Calculations on MgNi₂In₃Sn₂ in Amm2 (nonmagnetic calculation) with DFT (r2SCAN) yield a formation energy per atom of -0.14 eV per atom.
With DFT (PBE), we obtain for MnRhSi in P6̄2m a formation energy per atom of -0.54 eV per atom.
Calculations on RbAg(NO₃)₂ in C2 with DFT (r2SCAN) yield a formation energy per atom of -0.65 eV per atom.
Experimentally, Mn(OH)3 (phase not stated) has a formation enthalpy of -212 kcal/mol (298 K, precipitated). Calculations on Mn(OH)₃ in Cc with r2SCAN+rVV10 yield a formation energy per atom of -1.43 eV per atom.
Calculations on TlCr₅Te₆Se₂ in C2/m with DFT (PBE) yield a formation energy per atom of -0.28 eV per atom.
Calculations on EuScNbB₆ in P6mm with DFT (r2SCAN) yield a formation energy per atom of -0.69 eV per atom.
When NaAs (P212121) is measured, the formation enthalpy is -96.2 kJ/mol (single crystal, 298.15 K). With HSEsol, we obtain for NaAs in P2₁2₁2₁ a formation energy per atom of -0.44 eV per atom.
With hybrid DFT (HSE06), we obtain for MgZnTi2O6 in R3 a formation energy per atom of -2.81 eV per atom.
With DFT (r2SCAN), we obtain for KLaCu₂As₂ in P3̄m1 a formation energy per atom of -0.82 eV per atom.
Calculations on Nb₂Br₇F₃ in C2 with r2SCAN+rVV10 yield a formation energy per atom of -1.70 eV per atom.
With DFT (r2SCAN), we obtain for La₅CoSi₂ in Fmmm a formation energy per atom of -0.42 eV per atom.
With DFT (PBEsol), we obtain for Li₂(IO₃)₂(O₂) in P1 a formation energy per atom of -0.78 eV per atom.
Calculations on BaZrS₃ in Pm3̄m with r2SCAN+rVV10 yield a formation energy per atom of -2.13 eV per atom.
In the lab, YbOCl (R-3m) shows a formation enthalpy of -229.9 kcal/mol (298.15 K). With r2SCAN+rVV10, we obtain for YbOCl in P2₁3 a formation energy per atom of -3.03 eV per atom.
Calculations on S₂Cl₂ in Fdd2 with r2SCAN+D4 yield a formation energy per atom of -0.26 eV per atom.
With DFT (r2SCAN), we obtain for MnTi3N4 in P4/mmm a formation energy per atom of -1.60 eV per atom.